Calculated properties

At the r2SCAN meta-GGA level, tetragonal Sr$_{2}$Rh$_{4}$InSn$_{3}$ (P$\bar{4}$m2, tetragonal) shows a C$_{11}$ of 134 GPa, a C$_{12}$ of 68.3 GPa, a C$_{13}$ of 87.6 GPa, a C$_{33}$ of 131 GPa, a C$_{44}$ of 31.9 GPa and a C$_{66}$ of 35.7 GPa.